tetragonal VWFe2 (No. 123) by PET-OMat-S (machine-learned potential) (remark: without LO-TO splitting) -> top zone-centre optical mode 273 cm^-1
rhombohedral Ag8Cu(0001) surface (No. 148), thickness t = 13.8 Å by DFT-r2SCAN -> electronic density of states near the Fermi level (within about 0.2 eV) 0.307 states/eV per atom
Tl3In2I5 (C2/m), neutral In-on-Tl antisite (site 2 of 2), 30-atom cell, from the pure elements by r2SCAN+rVV10 -> formation enthalpy 0.49 eV
monoclinic Pb4CdTe5(100) surface (No. 12), thickness t = 3.9 Å by DFT-PBEsol -> vacuum work function 4.47 eV